Simulation summary

- NbSi2(10-12) slab with one Cu atom substituted at the Nb site 0.7 Å below its Si-terminated surface: rev-vdW-DF2 (remark: this method missed its lab check on pure metals) substitution energy of Cu for Nb relative to bulk Cu and bulk Nb 1.59 eV, segregation energy E_seg with respect to the same type of site at a depth of 4.1 Å (negative if this site is favoured) -1.73 eV
- N in place of one Si atom in the top plane of the Mo/Si-terminated tetragonal MoSi2(110) surface, nitrogen relaxes away from the ideal site: r2SCAN+rVV10 on rescaled rev-vdW-DF2 geometries (remark: the same calculation in rev-vdW-DF2 missed its lab check on pure metals) ΔE for host + NH3(g) → host with N in place of one Si + 3/2 H2(g) + Si(s) 1.66 eV, segregation energy E_seg with respect to the same type of site at a depth of 4.5 Å (negative if this site is favoured) -2.56 eV
- single platinum atom substituted into the rhodium lattice 1.2 Å beneath the (110) face: r2SCAN+rVV10 on rescaled rev-vdW-DF2 geometries (remark: the same calculation in rev-vdW-DF2 missed its lab check on pure metals) substitution energy of Pt for Rh relative to bulk Pt and bulk Rh -0.19 eV, segregation energy E_seg with respect to the same type of site at a depth of 5.2 Å (negative if this site is favoured) -0.13 eV
- Al-terminated RuAl(100) surface with one Al atom at 5.8 Å depth replaced by Nb: rev-vdW-DF2 (remark: this method missed its lab check on pure metals) substitution energy of Nb for Al relative to bulk Nb and bulk Al -0.18 eV